DFT results

## yttrium-doped HfO$_2$ in the polar Pca2_1 phase, Y on 18.8% of cation sites with compensating V_O on 4.69% of O sites, zero pressure, one Hf$_{26}$Y$_6$O$_{61}$ SQS
r2SCAN+rVV10 results
remark: the polar phase is strongly distorted
volume per cation site: 33.96 Å³
mean polar displacement of the anions from their fluorite sites: 0.167 Å

## wurtzite AlN alloyed with La at 8.33% of the cation sites, zero pressure, single Al$_{44}$La$_4$N$_{48}$ SQS realization, lowest switching path found with all atoms free to move independently, 48 f.u.
r2SCAN+rVV10 results
volume per cation site (at the transition state): 22.74 Å³
c/a ratio (at the transition state): 1.639
theoretical band gap (at the transition state): 3.24 eV

## tetragonal (P42/nmc) HfO2 with Sr on 3.12% of the cation sites and compensating vacancies on 1.56% of the O sites, clamped to the polar phase's (111) plane at +3% biaxial strain, in its own lowest orientation, one quasi-random Hf31SrO63 cell
r2SCAN+rVV10 results
remark: the tetragonal cell is distorted, and is tetragonal only on average
volume per cation site: 34.21 Å³
mean in-plane stress (positive if tensile): 6.5 GPa

## wurtzite-type AlN with calcium substituted on 12.5% and hafnium on 12.5% of the cation sites, zero stress, single Al$_{36}$Ca$_6$Hf$_6$N$_{48}$ SQS, homogeneous polarization switching via the nonpolar h-BN-like phase
r2SCAN+rVV10 results
volume per cation site (at the transition state): 22.12 Å³
c/a ratio (at the transition state): 1.276
theoretical band gap (at the transition state): 1.79 eV